{"compound": "diamond (C)", "system": "interstitial hydrogen atom complexed with a carbon interstitial, charge 0, Cs symmetry, atom: the defect's C, with 1 H and 3 C as neighbours", "method": "r²SCAN", "highest single-atom vibrational wavenumber with all other atoms frozen [cm⁻¹]": 1455, "ν̃_E (intermediate-stiffness axis, all other atoms fixed) [cm⁻¹]": 1265, "Einstein-oscillator wavenumber ν̃_E for one atom vibrating along its axis of smallest force constant in an otherwise rigid lattice [cm⁻¹]": 1179}
{"compound": "Si2N2O", "space_group": "Cmc21", "system": "F on O's site next to P on Si's site, charge 0, C1 symmetry, atom: the defect's F, with 1 Si as neighbours", "method": "HSE06 at r2SCAN's lattice", "highest single-atom vibrational wavenumber with all other atoms frozen [cm⁻¹]": 722}
{"compound": "α-Al2O3", "system": "aluminum interstitial, charge +1, C3 symmetry, atom: the defect's Al, with 6 O and 2 Al as neighbours", "method": "HSE06 at r2SCAN's lattice", "highest single-atom vibrational wavenumber with all other atoms frozen [cm⁻¹]": 598}
{"compound": "wurtzite AlN", "space_group": "P63mc", "system": "C on N's site next to O on N's site, charge 0, Cs symmetry, atom: the defect's C, with 4 Al as neighbours", "method": "r²SCAN", "highest single-atom vibrational wavenumber with all other atoms frozen [cm⁻¹]": 791, "ν̃_E (intermediate-stiffness axis, all other atoms fixed) [cm⁻¹]": 758, "Einstein-oscillator wavenumber ν̃_E for one atom vibrating along its axis of smallest force constant in an otherwise rigid lattice [cm⁻¹]": 741}
{"compound": "orthorhombic HfO2", "space_group": "Pca21", "system": "substitutional strontium on the hafnium site complexed with substitutional nitrogen on the oxygen site, charge +1, at a 3-fold site of O, C1 symmetry, atom: the defect's N, with 2 O, 2 Hf and 1 Sr as neighbours", "method": "r²SCAN", "remark": "the structure may be metastable in r2SCAN", "highest single-atom vibrational wavenumber with all other atoms frozen [cm⁻¹]": 810, "ν̃_E (intermediate-stiffness axis, all other atoms fixed) [cm⁻¹]": 579, "Einstein-oscillator wavenumber ν̃_E for one atom vibrating along its axis of smallest force constant in an otherwise rigid lattice [cm⁻¹]": 542}
{"compound": "zinc-blende GaAs", "system": "substitutional tellurium on the arsenic site complexed with substitutional carbon on the arsenic site, charge 0, Cs symmetry, atom: the defect's C, with 4 Ga as neighbours", "method": "r²SCAN", "highest single-atom vibrational wavenumber with all other atoms frozen [cm⁻¹]": 570, "ν̃_E (intermediate-stiffness axis, all other atoms fixed) [cm⁻¹]": 547, "Einstein-oscillator wavenumber ν̃_E for one atom vibrating along its axis of smallest force constant in an otherwise rigid lattice [cm⁻¹]": 538}
{"compound": "cubic BN", "system": "nitrogen vacancy complexed with substitutional carbon on the nitrogen site, charge +1, Cs symmetry, atom: the defect's C, with 4 B as neighbours", "method": "r²SCAN", "highest single-atom vibrational wavenumber with all other atoms frozen [cm⁻¹]": 1087, "ν̃_E (intermediate-stiffness axis, all other atoms fixed) [cm⁻¹]": 1021, "Einstein-oscillator wavenumber ν̃_E for one atom vibrating along its axis of smallest force constant in an otherwise rigid lattice [cm⁻¹]": 839}
{"compound": "3C-SiC", "space_group": "F-43m", "system": "B on Si's site next to N on C's site, 3C polytype, charge 0, C3v symmetry, atom: the defect's B, with 3 C as neighbours", "method": "HSE06 at r2SCAN's lattice", "highest single-atom vibrational wavenumber with all other atoms frozen [cm⁻¹]": 749}
{"compound": "zinc-blende GaSb", "space_group": "F-43m", "system": "Be on Ga's site next to a vacancy of Sb, charge +2, C3v symmetry, atom: the defect's Be, with 3 Sb as neighbours", "method": "r²SCAN", "highest single-atom vibrational wavenumber with all other atoms frozen [cm⁻¹]": 507, "ν̃_E (intermediate-stiffness axis, all other atoms fixed) [cm⁻¹]": 507, "Einstein-oscillator wavenumber ν̃_E for one atom vibrating along its axis of smallest force constant in an otherwise rigid lattice [cm⁻¹]": 261}
{"compound": "HfSiO4", "space_group": "I41/amd", "system": "F on O's site next to a vacancy of O, charge +3, C1 symmetry, atom: the defect's F, with 2 Hf and 2 O as neighbours", "method": "r²SCAN", "highest single-atom vibrational wavenumber with all other atoms frozen [cm⁻¹]": 447, "ν̃_E (intermediate-stiffness axis, all other atoms fixed) [cm⁻¹]": 349, "Einstein-oscillator wavenumber ν̃_E for one atom vibrating along its axis of smallest force constant in an otherwise rigid lattice [cm⁻¹]": 200}
{"compound": "zinc-blende SiGe", "system": "silicon vacancy complexed with substitutional phosphorus on the germanium site, an ordered alloy, charge -1, C3v symmetry, atom: the defect's P, with 3 Si as neighbours", "method": "r²SCAN", "remark": "the ground state's spin is unsure; another spin is lower in r2SCAN", "highest single-atom vibrational wavenumber with all other atoms frozen [cm⁻¹]": 324, "ν̃_E (intermediate-stiffness axis, all other atoms fixed) [cm⁻¹]": 324, "Einstein-oscillator wavenumber ν̃_E for one atom vibrating along its axis of smallest force constant in an otherwise rigid lattice [cm⁻¹]": 223}
{"compound": "zinc-blende BAs", "system": "interstitial hydrogen atom complexed with substitutional carbon on the arsenic site, charge -1, C3v symmetry, atom: the defect's H, with 1 B as neighbours", "method": "r²SCAN", "remark": "further local modes may be missing", "highest single-atom vibrational wavenumber with all other atoms frozen [cm⁻¹]": 2070, "ν̃_E (intermediate-stiffness axis, all other atoms fixed) [cm⁻¹]": 863, "Einstein-oscillator wavenumber ν̃_E for one atom vibrating along its axis of smallest force constant in an otherwise rigid lattice [cm⁻¹]": 863}